Calculated properties

PBEsol run on Zr₃VTa₆Si₈ (P1) finished: magnetic moment = 0.02 μB/atom
r2SCAN+rVV10 run on C₁₄H₁₀Cl₄FeO₂S₇ (P-1) finished: maximum site-projected spin moment = 3.874 Bohr magnetons